First-principles data

We ran HSE06 hybrid DFT on delta-TiN (+2.4% biaxial strain in (111), no Poisson relaxation) and found that its density of states within about 0.2 eV of the Fermi level is 0.342 states/eV per atom, its mean Fermi velocity is 8.740 10⁵ m/s, its energy relative to the unstrained cell is 24.03 meV/atom and its mean in-plane stress, positive in tension is 16.25 GPa.